Calculated properties

Calculations on Zn<sub>3</sub>MnS<sub>4</sub> (zinc manganese sulfide) in P-43m with r2SCAN yield a shear modulus of elasticity of 29.6 GPa, an elastic modulus of 78.4 GPa, a Poisson ratio (ν) of 0.32, a mass per unit volume of 3.91 g cm⁻³, a bulk modulus of elasticity of 73.6 GPa and an elastic anisotropy index Aᵁ of 0.86. Calculations on intermetallic La<sub>2</sub>CuIn in P4/mmm with r2SCAN yield a shear modulus of elasticity of 19.8 GPa, an elastic modulus of 52.7 GPa, a Poisson ratio (ν) of 0.33, a mass per unit volume of 6.89 g cm⁻³, a bulk modulus of elasticity of 51.6 GPa and an elastic anisotropy index Aᵁ of 0.83. With r2SCAN, we obtain for Sr<sub>3</sub>Ti<sub>2</sub>RuO<sub>9</sub> (strontium titanium ruthenium oxide) in P-3m1 a shear modulus of elasticity of 108 GPa, an elastic modulus of 272 GPa, a Poisson ratio (ν) of 0.26, a mass per unit volume of 5.58 g cm⁻³, a bulk modulus of elasticity of 192 GPa and an elastic anisotropy index Aᵁ of 0.05. Calculations on intermetallic Ba<sub>4</sub>SrMg<sub>5</sub> in P4/mmm with r2SCAN yield a shear modulus of elasticity of 11.1 GPa, an elastic modulus of 27.4 GPa, a Poisson ratio (ν) of 0.24, a mass per unit volume of 3.07 g cm⁻³, a bulk modulus of elasticity of 17.3 GPa and an elastic anisotropy index Aᵁ of 2.1.